Simulation summary

COH(ads) → CO(ads) + H(ads) on IrAl(110) with mixed Al/Ir termination
functional: r2SCAN+rVV10//rev-vdW-DF2
remark: the same calculation in rev-vdW-DF2 missed its lab check; the saddle is mainly another motion than the bond's breaking
activation barrier from the adsorbed reactant: 0.82 eV

aluminum monophosphide [F-43m], Ga_Al at the (111) intrinsic stacking fault, q = 0
functional: r2SCAN (VASP)
relaxation volume (far from the fault): -0.5 Å³

substitutional chlorine impurity (Cl_O) in low-density (5.24 g cm⁻³) amorphous InGaZnO4, at an O site with original bond lengths of 1.81 and 1.86 Å (Ga–O) and 2.00 Å (Zn–O), EF at the CBM, relative to ½Cl2 and ½O2
functional: DD-PBE0
remark: a learned potential made the glass; not checked against measurements; one site in one model; the ion has left its site, so it's more like an interstitial near a neutral vacancy
formation energy (charge -1): 2.23 eV

α-Al2O3 [R-3c], N on O's site next to a vacancy of Al, charge -3, spin 1/2, about C1 symmetry, nucleus: Al with 1 N at 1.82 Å and 5 O at 1.89 to 2.01 Å, 1.82 Å from the atom with the most spin
functional: PBEsol on HSE06 geometries
remark: the isotropic part lacks core polarization
isotropic ²⁷Al hyperfine coupling a: -37.1 MHz
axial ²⁷Al hyperfine coupling b (A∥ = a + 2b): -0.97 MHz

amorphous-phase MoN, without spin polarization, covalent radii sum plus 0.45 Å tolerance for neighbours
functional: DFT (r2SCAN)
remark: a learned potential made the glass
mean Mo-Mo distance: 3.01 Å
mean Mo-N distance: 2.10 Å

fluorinated monoclinic HfO2(-111), with 18.3 F per nm², surface Hf atom (bonded to 4 F and O, and to C of the adsorbate; 0.2 Å below the adsorbate-free surface's top heavy atom) beside reacted InMe3 (split into C2H6In (on F) and CH3 (on Hf)), coverage 0.76 per nm²
functional: r2SCAN on r2SCAN+rVV10 geometries
remark: the surface is metastable, as it has a lower form; other products may be lower
Bader charge of Hf (ground state): 2.62 e
Bader charge of Hf (with the core hole, counting its charge): 2.75 e

β-Si3N4(0001) surface with 6.0 NH2/nm² and 6.0 NH/nm², reaction N-H* + Ru(EtCp)2 → N-Ru(EtCp)* + EtCpH (first ligand exchange), in-plane supercell area 1.50 nm²
functional: ωB97M-V//r2SCAN+rVV10
remark: not checked against measurements
adsorption energy before reaction (negative if bound): -0.79 eV
reaction energy (from the separated reactants to the separated products): 2.11 eV
reaction energy (from the separated reactants to the separated products, at the best site found): 2.03 eV
reaction energy (from the separated reactants to the adsorbed products, before desorption): 1.77 eV
desorption energy of the gaseous product: 0.34 eV

the gas-phase ion-pair formation e⁻ + SbHF → SbF⁺ + H⁻ + e⁻
functional: B2GP-PLYP-D3(BJ)//ωB97X-D3(BJ)
remark: not checked against measurements
thermochemical threshold energy at 0 K: 10.53 eV